DFT results

formula; theory; remark; result
tetragonal AlGaAs2 (001) [zincblende (100)]/tetragonal ZnSnAs2 (100) stack, fit 4; r2SCAN+rVV10; -; d_min across the interface 2.42 Å
P-4m2 Ga2AsP(112) [zincblende (110)] on I-42d CuGaSe2(110), fit 2; r2SCAN+rVV10; not checked against measurements; "hole barrier from Ga2AsP into CuGaSe2 -0.23 eV; electron barrier from CuGaSe2 into Ga2AsP 0.58 eV"
a-Ba0.6La0.4O1.2/InGaAs2 insulator-semiconductor interface; r2SCAN with hybrid band edges; "a learned potential made the glass; this method failed its lab check"; "electron injection barrier 1.946 eV; hole injection barrier 1.646 eV"
Zn (0001)–ZrO2 (−111) (baddeleyite type) interface; r2SCAN+rVV10 with HSE06 band edges; -; E_c − E_F at the interface 1.28 eV
Cu3Au-type VIr3 (110)/monoclinic Cu2GeS3 (010) stack; r2SCAN+rVV10; -; "minimum atom–atom distance between film and substrate 2.27 Å; potential step due to the interface dipole -0.19 eV"
I41/amd CaCrO4(100) on Fd-3m Ge(111); r2SCAN+rVV10 with HSE06 band edges; -; "hole barrier from CaCrO4 into Ge -3.39 eV; electron barrier from Ge into CaCrO4 -0.51 eV"
fcc Co (100)/trigonal Hf2N2S (01-11) stack; r2SCAN+rVV10; -; "minimum atom–atom distance between film and substrate 2.00 Å; potential step due to the interface dipole 0.23 eV"
orthorhombic VB (010)/t-HfO2 (100) stack; r2SCAN+rVV10; -; "minimum atom–atom distance between film and substrate 1.91 Å; potential step due to the interface dipole 0.96 eV"
CuPd (110)–N-ended TaN (0001) (tungsten carbide type) interface; r2SCAN+rVV10; -; "work of separation 2.64 J/m²; min(W_sep, 2γ_metal) 2.64 J/m²; contact angle 69 deg; equilibrium interface separation d_eq 1.77 Å"
ScRh3 on GaAs (100); r2SCAN with HSE06 band edges; this method failed its lab check; "E_c − E_F at the interface 0.54 eV; E_F − E_v at the interface 0.68 eV"
D019 Ti3Al (0001)/spinel ZnRh2O4 (111) stack; r2SCAN+rVV10; -; "minimum atom–atom distance between film and substrate 1.89 Å; potential step due to the interface dipole 1.00 eV"
ZrNCl/MoSi2N4 heterobilayer; r2SCAN+rVV10 with HSE06 band edges; -; electron barrier from MoSi2N4 into ZrNCl -0.978 eV
Yb3Si5 on InGaAs2 (001); r2SCAN with HSE06 band edges; "this method failed a lab check: a barrier's change between two contacts on one III–V crystal; this method failed a lab check: a barrier's change between two nitrides or other such compounds on Si or Ge"; "E_c − E_F at the interface -0.10 eV; E_F − E_v at the interface 0.62 eV"
β-In0.5Al1.5O3/β-AlGaO3 interface on a (010) β-AlGaO3 substrate; a dielectric-dependent hybrid with spin–orbit coupling; -; "electron barrier from β-In0.5Al1.5O3 into β-AlGaO3 0.433 eV; calculated energy gap of β-In0.5Al1.5O3 6.210 eV; calculated energy gap of β-AlGaO3 6.405 eV"
HfO2 (001) [Pbca] grown on sillenite-type Bi12SiO20 (100); r2SCAN+rVV10 with HSE06 band edges; -; hole barrier from HfO2 into Bi12SiO20 -1.28 eV
chalcopyrite CuAlTe2 (001) grown on tetragonal InGaAs2 (001) [zincblende (100)], fit 4; HSE06 hybrid DFT; not checked against measurements; "hole barrier from CuAlTe2 into InGaAs2 0.31 eV; electron barrier from InGaAs2 into CuAlTe2 1.83 eV"
cubic MgAl2O4 (100)/face-centered cubic Au (100) stack; r2SCAN+rVV10; "an idealized interface; this method failed its lab check"; "inverse interfacial capacitance density in the static limit -1.5 m²/F; added EOT (electronic + ionic response) -0.5 Å"
EuSi2 on 6H-SiC(000-1); r2SCAN meta-GGA; -; interfacial energy 1.96 J/m²
ScRh on InGaAs2 (001); r2SCAN meta-GGA; -; interfacial energy 0.29 J/m²
In (101)–rhombohedral trifluoride-type AlF3 (10−10) interface; r2SCAN+rVV10; this method failed a lab check: a work of adhesion's change between two substrates; "work of separation 0.15 J/m²; min(W_sep, 2γ_metal) 0.15 J/m²; contact angle 135 deg"
Yb3Si5 on GaN(0001); r2SCAN with HSE06 band edges; this method failed its lab check; "E_c − E_F at the interface 0.68 eV; E_F − E_v at the interface 2.47 eV"
W0.25Mo0.75Se2/WTeSe heterobilayer; r2SCAN+rVV10 with HSE06 band edges; -; electron barrier from WTeSe into W0.25Mo0.75Se2 0.147 eV
NiSi on BAs(110); r2SCAN with HSE06 band edges; "this method failed a lab check: a barrier's change between two contacts on one III–V crystal; this method failed a lab check: a barrier's change between two nitrides or other such compounds on Si or Ge"; "E_c − E_F at the interface 1.69 eV; E_F − E_v at the interface 0.07 eV"
PdCu on 4H-SiC (0001); r2SCAN meta-GGA; -; interfacial energy 1.11 J/m²